| Compound | Space group | Theory | Result |
|---|---|---|---|
| Y2HfS5 | Cmcm | r2SCAN+rVV10 shifted to the HSE06 gap | long-wavelength refractive index 2.38; ε<sub>∞</sub> 5.65; index of refraction n for 589 nm light 2.54; long-wavelength refractive-index anisotropy 0.092; birefringence Δn at 589 nm 0.118; Abbe number (ν<sub>d</sub>) 11 |
| AgAu<sub>2</sub>F<sub>12</sub> | P-1, triclinic | r2SCAN+rVV10 | mean Ag spin moment together with the spin it induces in its surroundings 1 Bohr magnetons |
| BiIn<sub>2</sub>O<sub>6</sub>Zn | R3, rhombohedral | r²SCAN | principal EFG component V<sub>zz</sub> at the Bi site 11.7 ×10²¹ V/m²; asymmetry parameter of the electric field gradient at Bi 0.01; Bi quadrupolar coupling magnitude 120 MHz; max. NQR freq. (Bi) 19.9 MHz; principal EFG component V<sub>zz</sub> at the Zn site 2.50 ×10²¹ V/m²; asymmetry parameter of the electric field gradient at Zn 0.02 |
| Pt<sub>6</sub>SiSnSr<sub>2</sub> | C2/m, monoclinic | r²SCAN | average Bader charge of Sr 1.49 e; average Bader charge of Pt -0.85 e; average Bader charge of Sn 0.69 e; average Bader charge of Si 1.42 e |
| monoclinic C₈H₁₉AlCl₂N₂ | P2₁, #4 | r2SCAN+rVV10 | energy above the hull (EAH) 115 meV per atom; atomization energy per atom 4.15 eV atom⁻¹; calculated density 1.34 g/cm^3 |
| Pd5Ag2Bi | I4/mmm | r²SCAN | C11 179 GPa; C12 116 GPa; C13 129 GPa; C33 166 GPa; C44 56.9 GPa; C66 40.7 GPa |
| CHfSbZr | P-3m1, trigonal | r²SCAN | ε<sub>2</sub>^inter(0.5 eV) 35; ε<sub>2</sub>^inter(0.75 eV) 35; ε<sub>2</sub>^inter(1 eV) 27; ε<sub>2</sub>^inter(1.25 eV) 23; ε<sub>2</sub>^inter(1.5 eV) 24; ε<sub>2</sub>^inter(2 eV) 18 |
| BaFNSr | R3m, rhombohedral | GW (G0W0 from r2SCAN) | calculated band gap 2.94 eV |
| NpO<sub>6</sub>SbTl | Imma, orthorhombic | r²SCAN | energy above the hull (EAH) 12 meV per atom; atomization energy per atom 4.98 eV atom⁻¹; calculated density 7.15 g/cm^3; heat of formation with spin-orbit effects included -2.091 eV atom⁻¹ |
| In<sub>2</sub>Pt<sub>2</sub>Sc | Pmmn, orthorhombic | r²SCAN | average Bader volume of Sc 10.8 Å3; average Bader volume of Pt 25.4 Å3; average Bader volume of In 19.6 Å3 |
| CaCuO(AsO4) | P212121 | r²SCAN | band gap pressure coefficient 10.9 meV/GPa; calculated hydrostatic deformation potential of the gap (dE_g/dlnV) -0.62 eV; calculated rate of change of the minimum vertical gap with the natural logarithm of volume -1.25 eV; modulus of hydrostatic compression 56.8 GPa |
| Ag<sub>4</sub>Ga<sub>3</sub>In | Imm2, orthorhombic | r²SCAN | N_4d(E<sub>F</sub>) of Ag in states/(eV·Ag atom) 0.056; N_5s(E<sub>F</sub>) of In in states/(eV·In atom) 0.10; N_5p(E<sub>F</sub>) of In in states/(eV·In atom) 0.34; N_4s(E<sub>F</sub>) of Ga in states/(eV·Ga atom) 0.10; N_4p(E<sub>F</sub>) of Ga in states/(eV·Ga atom) 0.43 |